Os2CaSi2 (I4/mmm) by r²SCAN+rVV10 -> D_calc 9.41 g cm⁻³, energy relative to competing phases -173 meV/atom, DOS at the Fermi level 0.42 per eV per atom
PBr2Cl (P-1) by r²SCAN+D4 -> mean atomic volume 32 Å^3/atom
MgSnP2 (I-42d) by r2SCAN -> r2SCAN electronic dielectric constant 8.09
Ti2FeMgO6 (R3) by PBE -> mean atomic volume 11 Å^3/atom